compound	symmetry	theory	density [g/cc]	energy relative to the most stable decomposition products [meV atom⁻¹]	atomization energy per atom [eV atom⁻¹]	N(E_F) [per eV per atom]
tetragonal Hg3PbBi	I4mm	r2SCAN+rVV10	12.84	76	1.50	0.41
orthorhombic ScPd2Be2Al	Cmmm	DFT (r2SCAN)	5.88	80	4.52	0.58